First-principles data

diffusion of the Si self-interstitial along the coincidence interface of tetragonal WSi2(110) with N-terminated TiN(111), 4:9 lattice match, 0.2° rotation, strains of 1.2% and 0.4% in TiN by GGA-PBEsol (remark: the same calculation in r2SCAN missed its lab check; an idealized interface) -> energy change on moving the defect from bulk WSi2 to the boundary (negative if energetically favourable) -6.75 eV
diffusion of the Si self-interstitial along the (103)[010] symmetric tilt grain boundary in C11b WSi2 by RPBE (remark: not checked against measurements) -> energy change on moving the defect from bulk WSi2 to the boundary (negative if energetically favourable) -1.73 eV